- Hf3ZrO8 (space group P-42m), -3.6% biaxial strain in the (001) plane, other dimensions held: HSE06@PBE computed E_g^dir 6.504 eV